DFT results

ωB97M-V//r2SCAN+rVV10 gives the reaction Hf-N-H* + Ti(NMe2)4 → Hf-N-Ti(NMe2)3* + HNMe2 (next cycle's ligand exchange; following N-H* + HfCl4 → N-HfCl3* + HCl and then N-HfCl3* + NH3 → N-HfCl2(NH2)* + HCl and then N-HfCl2(NH2)* + NH3 → N-HfCl(NH2)2* + HCl and then N-HfCl(NH2)2* + NH3 → N-Hf(NH2)3* + HCl; the grafted Hf is bonded to one N and two NH2 of the surface) on β-Si3N4(0001) with 6.0 NH2 and 6.0 NH per nm² (1.50 nm² cell) (remark: r2SCAN+rVV10 missed its lab check on barriers) an activation barrier (from the adsorbed state) of 0.86 eV, a transition-state energy (relative to the separated reactants) of 0.00 eV, a reverse barrier (from the adsorbed products) of 0.94 eV and an overall barrier (largest rise from any state to a later one, desorption included) of 0.86 eV.
rev-vdW-DF2//r2SCAN+rVV10 predicts that the etch step *AlF3 + HF(g) → *AlF3-F + H (on 1 O) (HF splitting its H-F bond) on fluorinated α-Al2O3(0001), with 15.3 bridging F per nm² (1.37 nm² surface cell) (remark: not checked against measurements; a lower path may exist; a surface atom is also pulled from its site) has an activation barrier (from the adsorbed state) of 3.88 eV and a transition-state energy (relative to the separated reactants) of 3.75 eV.
r2SCAN+rVV10 gives the reaction O-[C5H13O2Si]* + Hf(NEtMe)4 → O-Hf(NEtMe)3* + [C5H13O2Si]NEtMe (Hf(NEtMe)4 = tetrakis(ethylmethylamido)hafnium) at a full inhibitor layer of trimethoxy(propyl)silane (bound by Si(nPr)(OMe)3 + H* → SiC5H13O2* + CH4O; 2.8 per nm²), less one molecule per cell, on non-crystalline SiO2 with 4.1 surface OH groups per square nanometer (1.45 nm² supercell) (remark: not checked against measurements; crowded by its periodic images; one patch of a glass that a learned potential made; the slab has a lower form) an activation barrier (from the adsorbed state) of 2.30 eV.
RPBE//r2SCAN+rVV10 gives the etch step (*Si)2(*SiF)SnF + HF(g) → (*Si)(*SiF)SnF2 + *SiH (HF breaking the Sn-Si back bond; Sn in place of the reacting Si atom) on (100) silicon with a 2×1 dimer reconstruction and every dimer atom singly F-terminated (1.18 nm² surface cell) (remark: r2SCAN+rVV10 missed its lab check on barriers) an activation barrier (from the adsorbed state) of 1.54 eV, a transition-state energy (relative to the separated reactants) of 1.35 eV and a reverse barrier of 0.87 eV.
RPBE//r2SCAN+rVV10 predicts that the etch step (*Ge)2(*GeH)GeH + H2O(g) + NH3(g) → (*Ge)2(*GeH)Ge(OH) + H2(g) + NH3(g) (H2O replacing H, with NH3 as the proton's relay) on (100) germanium with a 2×1 dimer reconstruction and every dimer atom singly H-terminated (1.28 nm² surface cell) (remark: r2SCAN+rVV10 missed its lab check on barriers) has an activation barrier (from the adsorbed state) of 1.29 eV, a transition-state energy (relative to the separated reactants) of 1.34 eV, a reverse barrier (from the adsorbed products) of 1.13 eV and an overall barrier (largest rise from any state to a later one, desorption included) of 1.34 eV.
r2SCAN+rVV10 gives the reaction Hf(MeCp)2Me(OMe) → Hf(MeCp)2(OMe)* + Me* (Hf(MeCp)2Me(OMe) = methoxo(methyl)bis(methylcyclopentadienyl)hafnium) on non-crystalline HfO2 with 6.7 surface OH groups per square nanometer (1.19 nm² supercell) (remark: this method missed its lab check on barriers; a lower path may exist; one patch of a glass that a learned potential made; other bonds change too) an activation barrier (from the adsorbed state) of 1.59 eV and a transition-state energy (relative to the separated reactants) of 0.04 eV.
HSE06-D3(BJ)//r2SCAN+rVV10 with a CCSD(T) cluster correction predicts that the reaction SiHCl3(g) → SiHCl2* + Cl* (dissociative adsorption; SiHCl2 goes to the Ge atom and Cl to the Si atom) at two bonded surface atoms (bare Si and bare Ge) on H-covered Si(110) surface, apart from the reacting sites (1.25 nm² surface cell) (remark: r2SCAN+rVV10 missed its lab check on barriers) has an activation barrier (from the adsorbed state) of 0.37 eV, a transition-state energy (relative to the separated reactants) of -0.07 eV, a reverse barrier of 2.18 eV and an overall barrier (largest rise from any state to a later one) of 0.37 eV.
ωB97M-V//r2SCAN+rVV10 gives the reaction O-Hf(NEtMe)3* + H2O → O-Hf(NEtMe)2(OH)* + HNEtMe (co-reactant's ligand exchange; following O-H* + Hf(NEtMe)4 → O-Hf(NEtMe)3* + HNEtMe; the grafted Hf is bonded to two O of the surface) on m-ZrO2(-111) surface hydroxylated with 4.5 bridge-bonded OH per nm² (1.33 nm² surface cell) (remark: r2SCAN+rVV10 missed its lab check on barriers; a higher saddle may lie on the way; the barrier may be largely the molecule's release from another site) an activation barrier (from the adsorbed state) of 1.24 eV, a transition-state energy (relative to the separated reactants) of -0.07 eV and a reverse barrier (from the adsorbed products) of 0.77 eV.